O vacancy near the amorphous La$_2$O$_3$/amorphous HfO$_2$ interface, d = 5.7 Å from interface 1 into a-La$_2$O$_3$, local coordination 4 × La
functional: HISS
remark: one site in one model; a metastable level in HSE06; the glass itself may hold the carrier; a nearby site is lower; a lower state of another sort isn't counted; not converged with the cell's size; the same calculation in HSE06 missed its lab check
transition level above valence band of amorphous La2O3 (+1/0): 4.63 eV